Computed values

| Compound | Symmetry | Theory | Result |
|---|---|---|---|
| CaGaGeIr₂ | #129 | r2SCAN meta-GGA | modulus of the gallium nuclear quadrupole coupling e²Qq/h 5.84 MHz; highest ν_NQR(Ga) 2.92 MHz; V_zz at the Ge nucleus -5.36 ×10²¹ V/m²; quadrupole asymmetry parameter for germanium 0.00; modulus of the germanium nuclear quadrupole coupling e²Qq/h 25.4 MHz; highest ν_NQR(Ge) 4.23 MHz |
| Ca₂CeMoO₆ | #14 | r2SCAN+U | modulus of the molybdenum nuclear quadrupole coupling e²Qq/h 6.15 MHz; highest ν_NQR(Mo) 1.83 MHz |
| CuIn₂MnSe₄ | #121 | r2SCAN+rVV10 | modulus of the manganese nuclear quadrupole coupling e²Qq/h 19.1 MHz; highest ν_NQR(Mn) 5.73 MHz; V_zz at the In nucleus -1.37 ×10²¹ V/m²; quadrupole asymmetry parameter for indium 0.00; modulus of the indium nuclear quadrupole coupling e²Qq/h 25.6 MHz; highest ν_NQR(In) 4.26 MHz |
| ordered In₀.₅Ga₀.₅F₃ | #163 | r2SCAN meta-GGA | modulus of the gallium nuclear quadrupole coupling e²Qq/h 2.73 MHz; highest ν_NQR(Ga) 1.36 MHz; V_zz at the F nucleus 13.0 ×10²¹ V/m²; quadrupole asymmetry parameter for fluorine 0.30 |
| CoGaHo | #62 | r2SCAN meta-GGA | modulus of the gallium nuclear quadrupole coupling e²Qq/h 20.5 MHz; highest ν_NQR(Ga) 10.3 MHz |
| HfMgNY₂ | #123 | r2SCAN meta-GGA | modulus of the nitrogen nuclear quadrupole coupling e²Qq/h 1.12 MHz; highest ν_NQR(N) 0.839 MHz |
| C₁₅H₁₂N₂OS | #2 | r2SCAN+rVV10 | modulus of the sulfur nuclear quadrupole coupling e²Qq/h 25.3 MHz; highest ν_NQR(S) 13.4 MHz |
| Ni₆PdV₂ | #12 | r2SCAN meta-GGA | modulus of the palladium nuclear quadrupole coupling e²Qq/h 165 MHz; highest ν_NQR(Pd) 48.8 MHz |